Crystal & Space group & Method & Remark & Result \\
\hline
Cmcm CrB(010) on R-3 MgTiO3(10-14) & - & r²SCAN+rVV10 & this method failed a lab check: work of separation & interface separation energy 1.89 J m-2 \\
Fe₃Pd₄ & I4/mmm & r2SCAN & - & ρ 10.14 g cm⁻³; energy relative to competing phases 7 meV/atom; atomisation energy per atom 4.48 eV per atom; Fermi-level density of states 0.61 per eV per atom \\